Computed values

low-density a-InGaZnO4 (ρ = 5.24 g/cm³), Ga atom (bonded to 4 O; 3.80 Å from the defect) at an O vacancy (charge 0; the missing O was bonded to 2 Ga and 1 Zn; nearest metals Zn at 1.5 Å, Ga at 1.5 Å, Ga at 2.6 Å, In at 3.3 Å and In at 3.8 Å); r²SCAN (remark: such values missed their lab check; a learned potential made the glass; includes a lasting rearrangement of the glass); ⁷¹Ga C_Q: 18.4 MHz; asymmetry ηQ of the quadrupole coupling tensor: 0.78